{"compound": "Au₄Ba₂Ge₃Si", "space_group": "P-4m2", "method": "r²SCAN", "bare conduction-electron plasma energy Ep [eV]": 4.64, "minimum unscreened plasma energy over polarizations [eV]": 3.20, "energy of the lowest plasmon mode [eV]": 11.87, "LSPR quality factor −ε′/ε″ (λ = 633 nm)": 0.26, "solar-weighted absorptance of an optically thick sample [%]": 41, "light transmittance τv of a 10 nm layer [%]": 34}